DFT results

formula & symmetry & case & method & result \\
\hline
Lu(0001) surface & P6$_{3}$/mmc & 13.4 Å film & DFT-PBEsol & electronic DOS in a window of about ±0.2 eV centered on the Fermi energy 2.209 states/eV per atom \\
B$_{2}$NP(11-20) surface & R3m & 5.8 Å film & DFT-HSE06 & theoretical bandgap energy 2.03 eV \\
ordered Mg$_{0.25}$Zn$_{0.75}$O & P3m1 & neutral vacant Zn site (Va$_\text{Zn}$) (site 3 of 3), 32-atom cell & DFT-HSE06 & net spin magnetic moment per cell 2 μ_B; largest local magnetic moment (spin contribution) 0.458 μ_B \\
RbRu$_{2}$Ge$_{2}$(010) surface & Fddd & 10.6 Å film & optB88-vdW & electronic DOS in a window of about ±0.2 eV centered on the Fermi energy 0.642 states/eV per atom \\